Simulation summary

r²SCAN+rVV10 gives the reaction N (adatom) + As (top layer) → N (top layer) + As (adatom) (incorporation of an adatom) on clean GaAs (110) (periodic surface cell, 1.35 nm²) a mean adatom–host bond distance for nitrogen of 1.82 Å.